## CrV2Ti2C5 (R3m), neutral vanadium-on-Cr antisite, 40-atom supercell
DFT-PBEsol results
average DOS within approximately ±0.4 eV of the Fermi level: 0.405 states/eV per atom
M_tot per cell: 0.000 μ_B
maximum local spin moment: 0.000 μ_B

## marcasite-type ruthenium dinitride, Cu(Ru) center, 1/8 substitution
DFT (LDA) results
remark: doubtful: it includes the strain energy of another functional's geometry
substitution energy E_sub: 1.3 eV

## Bi2Sn3PdSr3 (P-62m), (10-10) surface, t_film = 21.2 Å
r²SCAN+SOC results
average DOS within approximately ±0.2 eV of the Fermi level: 0.366 states/eV per atom

## magnesium orthogermanate (Fddd)
rev-vdW-DF2 results
directionally averaged hole effective mass (harmonic mean): 1.518 m₀